Simulation summary

Crystal; Case; Functional; Remark; Effective coordination number (ECN) of antimony; max. Sb displacement from ideal site [angstrom]; Average length of the bonds to beryllium [angstrom]; Minimum Be bond distance d_min [angstrom]; Effective coordination number (ECN) of beryllium; max. Be displacement from ideal site [angstrom]
rutile TiO₂ supercell (16 formula units) with 1 Be and 2 Sb substituting for Ti atoms; lowest-energy configuration found, zero stress, space group P1; r2SCAN+rVV10; "not checked against measurements; the rutile cell is partly reconstructed; the rutile cell can't hold a distortion that may lower it"; 5.9; 0.13; 1.636; 1.596; 3.8; 1.53